1. Nb14ZnSn (space group P4/mmm): DFT-HSE06 density of states within about 0.4 eV of the Fermi energy 0.855 states/eV per atom
2. Nb3Se2, neutral Se vacancy in a sheet, 45-atom cell: DFT-HSE06 density of states within about 0.4 eV of the Fermi energy 0.353 states/eV per atom
3. Sn3Pt2PdSc3 (space group P-62m, No. 189): LDA (VWN) density of states within about 0.4 eV of the Fermi energy 0.400 states/eV per atom
4. FeCo2Ga (space group Fm-3m), Au substituting for Co, 1 in 16: DFT-r2SCAN density of states within about 0.4 eV of the Fermi energy 0.345 states/eV per atom, electron spin polarization in an energy window around EF -0.79 %, total magnetic moment per cell 42.32 Bohr magnetons, highest spin magnetic moment among all atomic sites 3.022 Bohr magnetons
5. NiCo3Ru2 (space group Pm, No. 6): DFT-PBEsol density of states within about 0.4 eV of the Fermi energy 1.274 states/eV per atom, electron spin polarization in an energy window around EF -10.52 %, highest spin magnetic moment among all atomic sites 1.674 Bohr magnetons
6. Ni3Si (space group Pm-3m), Ir substituting for Ni, 1 in 24: DFT-PBEsol density of states within about 0.4 eV of the Fermi energy 0.678 states/eV per atom
7. Pt5CoSc3La6 (space group C2/m, No. 12), widely separated impurity pair: DFT-PBEsol density of states within about 0.4 eV of the Fermi energy 0.988 states/eV per atom, pair interaction energy (negative = attractive) -0.003 eV
8. AuZr4N3 (space group P63/mmc, No. 194), neutral Au monovacancy, 48-site supercell: DFT-HSE06 density of states within about 0.4 eV of the Fermi energy 0.327 states/eV per atom
9. Al4Pd3Y2Mg (space group P-4m2, No. 115): DFT-HSE06 density of states within about 0.4 eV of the Fermi energy 0.481 states/eV per atom
10. Mo2NbSiC4 (space group P3m1, No. 156): DFT (LDA) density of states within about 0.4 eV of the Fermi energy 0.493 states/eV per atom
11. NiRh4Hf3 (space group P4/mmm, No. 123): AM05 density of states within about 0.4 eV of the Fermi energy 0.685 states/eV per atom
12. CeCo2P2 (space group I4/mmm): PBEsol+SOC density of states within about 0.4 eV of the Fermi energy 1.313 states/eV per atom, highest spin magnetic moment among all atomic sites 0.644 Bohr magnetons, largest magnitude of the atomic orbital moment μL 0.079 Bohr magnetons
13. YZn2Ga2 (space group P4/nmm), neutral Ga-on-Zn antisite (4-fold site), 30-atom cell: DFT-HSE06 density of states within about 0.4 eV of the Fermi energy 0.199 states/eV per atom
14. GaZnIr2 (space group Fm-3m, No. 225), neutral Ga monovacancy, 32-site supercell: DFT-HSE06 (remark: doubtful) density of states within about 0.4 eV of the Fermi energy 0.255 states/eV per atom
15. Zn8Pd (space group I4/mmm, No. 139), neutral Zn monovacancy (next to 2 Pd and 10 Zn), 27-site supercell: DFT-r2SCAN density of states within about 0.4 eV of the Fermi energy 0.242 states/eV per atom
16. Fe2P-type Pt2Ge (space group P-62m), Pd substituting for Pt (10-fold site), 16.7% Pd: optPBE-vdW (remark: doubtful) density of states within about 0.4 eV of the Fermi energy 0.265 states/eV per atom
17. Sn3Si4C3 (space group P1), B substituting for C (site 3 of 3), 1 in 9: DFT-HSE06 density of states within about 0.4 eV of the Fermi energy 0.090 states/eV per atom
18. ordered Sn0.375Ge0.625 (space group P-4m2, No. 115), Al atom occupying a Ge lattice site (next to 2 Ge and 2 Sn), substituted fraction x = 1/20: DFT-r2SCAN density of states within about 0.4 eV of the Fermi energy 0.124 states/eV per atom
19. ordered Zr0.25Ti0.75Fe (space group P4/mmm, No. 123), neutral Fe monovacancy, 32-site supercell: HSEsol density of states within about 0.4 eV of the Fermi energy 0.204 states/eV per atom
20. BaPt2In (space group P63/mmc): WC (remark: doubtful) density of states within about 0.4 eV of the Fermi energy 0.407 states/eV per atom
21. A15 V3Pd (space group Pm-3n), Ag substituting for Pd, 1 in 8: r2SCAN+SOC density of states within about 0.4 eV of the Fermi energy 1.267 states/eV per atom
22. Sn3Cu11LiY6Ge9 (space group P2, No. 3): DFT-HSE06 density of states within about 0.4 eV of the Fermi energy 0.262 states/eV per atom
23. V2WTa2C5 (space group R3m), neutral V vacancy (site 2 of 2), 40-atom cell: DFT-r2SCAN (remark: doubtful: the cells may differ in a second way, such as a distortion that only some of them made, so their differences needn't come from the stated change) density of states within about 0.4 eV of the Fermi energy 0.379 states/eV per atom
24. B2 AlCo (space group Pm-3m, No. 221), B atom occupying an Al lattice site, doped with 12.5% boron: DFT-HSE06 (remark: doubtful: the k-mesh, or the interpolation on it, may be too coarse) density of states within about 0.4 eV of the Fermi energy 0.264 states/eV per atom